DFT results

Crystal, Symmetry, Method, Remark, Direction-averaged lattice contribution to the thermal conductivity at 300 K [W/(m K)], in-plane (⊥ c) lattice thermal conductivity at 300 K [W/(m K)], c-axis phonon thermal conductivity κph at T = 300 K [W/(m K)], Directionally averaged lattice thermal conductivity at 300 K without isotope scattering [W/(m K)]
Al4AsSb3, P-4m2, PET-MAD-S 1.6 (machine-learned potential), doubtful, 34.05, 36.59, 28.98, 34.79